Computed values

an extra H atom in amorphous Ta4N, in one cell, at the most stable site, with nearby atoms Ta 1.96, Ta 2.00, Ta 2.05, Ta 2.06 Å away
functional: r2SCAN
remark: a learned potential made the glass
wavenumber of the lowest of three localised hydrogen modes in a rigid host: 911 1/cm
second-highest of the three vibrational frequencies of H in the frozen host: 1164 1/cm
ω_max of the three H vibrational modes in the frozen-host approximation: 1205 1/cm

an O vacancy with added N near the interface of Al2O3 on As-terminated GaAs(001), 1.8 Å into the amorphous Al2O3 from interface 1, the upper As-terminated (001) face of GaAs against Al2O3
functional: HSE06
remark: one site in one model; not checked against measurements
N binding energy at fixed charge state q = -1 (free-atom reference, positive = bound): 9.38 eV
N binding energy Eb (free-atom reference, EF at the GaAs VBM, positive = bound): 7.88 eV
binding energy with respect to free atomic nitrogen for a mid-gap Fermi level in GaAs (positive means favourable): 8.50 eV
energy released on binding a free N atom with the Fermi level at the bottom of the GaAs conduction band: 9.12 eV

β-N4Si3 (space group P6_3/m, hexagonal), Tc incorporated on the Si sublattice, net spin moment: 1 μB for charge -2, 0 μB for charge -3, metastable defect configuration for charge -2
functional: DD-r2SCAN
remark: one charge is never the lowest (negative U)
offset ΔQ of the potential energy curve minima for charge states -2 and -3: 1.73 amu^½ Å
maximum atomic displacement between charge states -2 and -3: 0.14 Å

a-InGaZnO (In:Ga:Zn = 2:3:1), Ga atom (with a share of the trapped electrons; neighbours O at 1.85, 1.85 and 1.94 Å; nearest metal In at 2.70 Å; 1.68 Å from the defect) at an O vacancy with one H 2.5 Å away (charge -1; as H on metal; the missing O was bonded to 2 In, 1 Ga and 1 Zn; the metals nearest to the vacant site are In at 1.6 Å, Ga at 1.7 Å, Zn at 2.3 Å, In at 2.6 Å and In at 3.5 Å)
functional: r2SCAN
remark: such values missed their lab check; a learned potential made the glass; metals trap two of the electrons, and in HSE06 such forms are almost never as stable as charge +1
⁷¹Ga QCC (C_Q): 12.8 MHz
electric-field-gradient (EFG) asymmetry η: 0.11

monoclinic HfO2 (space group P2_1/c, monoclinic), Sn incorporated on the Hf sublattice adjacent to an interstitial H atom, net spin moment: 1 μB for charge 0, 0 μB for charge -1, metastable defect configuration for charge 0
functional: HISS
remark: one charge is never the lowest (negative U); it has rearranged away from the named sites; one vibration describes it poorly; such barriers missed their lab check, and real ones can be far lower
Eb,n (classical, CC diagram, q = 0 before capture): 0.38 eV
Eb (Marcus), electron capture, q = 0: 0.26 eV

HfO4Si (space group I4_1/amd, tetragonal), F incorporated on the O sublattice adjacent to an O-site vacancy, net charge -1 e
functional: r2SCAN
QTAIM charge of a single Si atom 1.6 Å away from the defect centre: 0.85 e
QTAIM charge of a single Hf atom 1.8 Å away from the defect centre: 2.58 e
average net Bader charge of 4 oxygen atoms at a distance of 2.5 Å from the defect centre: -1.47 e
average net Bader charge of 2 oxygen atoms at a distance of 3.1 Å from the defect centre: -1.50 e
QTAIM charge of a single Hf atom 3.3 Å away from the defect centre: 2.74 e
QTAIM charge of a single Hf atom 3.4 Å away from the defect centre: 2.61 e

SiH2I2* dissociation to SiHI2* + H* on the Ru/Si termination of CsCl-type RuSi(110), Si-precovered at 14.4 nm⁻², A = 0.97 nm²
functional: r2SCAN+rVV10//rev-vdW-DF2
remark: the same calculation in rev-vdW-DF2 missed its lab check on clean surfaces' barriers; the surface itself rearranges
activation energy (Ea) relative to the adsorbed reactant state: 0.67 eV
reverse activation energy relative to the separately adsorbed products: 1.18 eV
TS energy vs. gas-phase reactant: 0.12 eV

one Ti adatom on strained Co(0001) (εxx = εyy = +1.5%)
functional: transition-state theory on r2SCAN+rVV10 with RPBE's prefactor
remark: not checked against measurements
per-path rate constant for hopping in the lowest-barrier direction at 25 °C: 1.9e+10 s⁻¹
per-path rate constant for hopping in the lowest-barrier direction at 100 °C: 5.2e+10 s⁻¹

reaction SiH2I2* → SiH2I* + I* on Si-terminated C54-TiSi2(111) precovered with 3.9 (Cp) per nm², A = 1.82 nm²
functional: harmonic transition-state theory on r2SCAN+rVV10//rev-vdW-DF2
remark: the same calculation in rev-vdW-DF2 missed its lab check on clean surfaces' barriers; the layer has a lower arrangement that the search missed; the barrier may be far too high, as the top wasn't joined to the reactant; any barrier to entering the layer is left out; no saddle, as the path falls straight to the products
log10 of the reactive sticking probability at 300 °C, assuming no blocking by the layer: -8.1

initially clean Si(100)-p(2×2) with buckled dimers after adsorption of 5.1 I atoms per nm², reaction 1/2 I2(g) → I(surface), cell area 1.18 nm²
functional: (RPA+rSE)@PBEsol//r2SCAN+rVV10
remark: r2SCAN+rVV10 missed its lab check on metals
integral reaction energy at this coverage, averaged from zero coverage: -1.93 eV

amorphous indium-zinc oxide (1:5 In:Zn), In atom (neighbours O at 2.13, 2.14, 2.15, 2.16, 2.21 and 2.29 Å; nearest metal Zn at 3.04 Å), sample 5, generated by quenching, no defect introduced
functional: r2SCAN ΔSCF
remark: not checked against measurements; a learned potential made the glass
In 3d binding energy relative to the average for indium in the defect-free film: -0.39 eV

O interstitial in an amorphous In-Ga mixed oxide (In:Ga = 1:5 by moles of metal), at a site where it rests at charge 0 as a peroxide ion, with O bonded to Ga at 1.86 Å, Ga at 2.35 Å, and O bonded to Ga at 2.04 Å, Ga at 2.19 Å, In at 2.32 Å, Fermi level at the conduction band minimum, against ½O2
functional: r2SCAN
remark: a learned potential made the glass; not checked against measurements, and a related check on crystals missed; one site in one model; includes a lasting rearrangement of the glass
formation energy in charge state 0: 0.61 eV
formation energy in charge state -2: -1.71 eV

c-BN, Mg incorporated on the B sublattice, charge 0, spin 1/2, about C3v symmetry, nucleus: B with 4 N at 1.55 to 1.57 Å, 2.74 Å from the atom with the most spin, mean of 3 alike
functional: r2SCAN on HSE06 geometries
¹¹B quadrupolar coupling constant CQ: -0.11 MHz
Voronoi spin population of the atom: -0.003 electrons

Ti2AlN (space group P63/mmc), Ag on Al's site
functional: r2SCAN
partial charge on silver from Bader analysis: -1.48 e
magnetic moment on the Ag atom: 0 Bohr magnetons
relaxation volume: 3.3 Å³
nearest Ag–Ti separation: 2.86 Å
nearest Ag–Al separation: 2.94 Å

TiN(111)/o-Hf0.5Zr0.5O2/TiN(111) capacitor, O atom (bonded to 1 Zr at 2.02 Å and 3 Ti at 2.07 to 2.12 Å; 2.9 Å from the defect's centre; 1.1 Å outside the electrode's outer plane that the polarization points towards) at Cl on O's site (1.6 Å into the orthorhombic Hf0.5Zr0.5O2 from the electrode's outer plane that the polarization points towards) in a stack
functional: PBEsol ΔSCF on r2SCAN geometries
remark: atoms' shifts narrowly missed their lab check; one small model of the interface; includes a wider rearrangement of the stack; atoms move off their sites; the stack's own moments are left out
O 1s core-level shift (CLS) referenced to the same atom in the defect-free cell: 0.25 eV
initial-state contribution to the O 1s core-level shift relative to the same atom without the defect: 0.13 eV
O 1s ΔBE, final-state part (with defect minus without, same atom): 0.12 eV

Zr atom at the [1-100]-axis symmetric tilt grain boundary on the (11-21) plane of hcp Ru, 1 solute atom per 0.84 nm²
functional: RPBE
remark: only its sign in r2SCAN was checked against measurements
Rice-Wang change in work of separation per solute atom, solute left in its as-cleaved position (negative if embrittling): -0.81 eV